Calculated properties

formula, space group, experiment, functional, magnetic moment per atom [μ_B/atom]
Rb2Cu3CrF12, C2/m, -, r2SCAN+U, 0.2
Ti6FePd, C2/m, -, r2SCAN, 0.0
Cu5PtCl12, C2/m, -, r2SCAN+U+rVV10, 0.2
TiV2Te6, P-1, -, r2SCAN+rVV10, 0.3
BeCrSnF6, P1, -, r2SCAN+U+rVV10, 0.4
NaTlMnCl4, P2_1/m, -, r2SCAN+U+rVV10, 0.0
Ba2Fe6O11, Pnnm, -, r2SCAN+U, 0.0
Ca5Al2Bi, I4/mcm, -, r2SCAN, 0.2
FeSbAs, P2_1/c, -, r2SCAN, 0.0
Li3ZrV2Se6, C2/m, -, r2SCAN, 0.0
Fe3Ge, Pmmn, "Fe3Ge (Ni3Sn type, P63/mmc): saturation moment per atom = 1.43 μB", r2SCAN, 2.0
Gd3InO6, R-3, -, r2SCAN, 0.0
Sc4FePd, C2/c, -, r2SCAN, 0.0
PbPaWO6, P-31c, -, r2SCAN, 0.1
TiVIrAl, F-43m, -, r2SCAN, 0.8
Ni2Pd3Zn, Cmmm, -, r2SCAN, 0.4